First-principles data

Compound & Space group & System & Theory & Remark & Result \\
\hline
V2N & P-31m & interstitial Au & r2SCAN meta-GGA & not checked against measurements & solution energy (against bulk Au) 6.11 eV \\
Mo3Si & Pm-3n & Pt on Si's site, rich limits set by the pure elements or spontaneous vacancies, ignoring other compounds & r2SCAN meta-GGA & not checked against measurements & solution energy (Mo-rich, Pt from bulk Pt) -0.47 eV; solution energy (Si-rich, Pt from bulk Pt) 0.85 eV \\
RhAl & Pm-3m & W on Rh's site, rich limits set by the pure elements or spontaneous vacancies, ignoring other compounds & PBEsol on r2SCAN geometries & not checked against measurements & solution energy (Rh-rich, W from bulk W) 3.04 eV; solution energy (Al-rich, W from bulk W) 1.10 eV \\
titanium nitride (TiN) & Fm-3m, No. 225 & Sn at the N position & r2SCAN meta-GGA & not checked against measurements & solution energy (against bulk Sn and N2) 11.84 eV \\